formula  space group  theory  lattice constant a [Å]  lattice constant b [Å]  lattice constant c [Å]
K₆NiBi₃Sb₂  Pmmn  GGA-PBE  5.539  14.72  11.82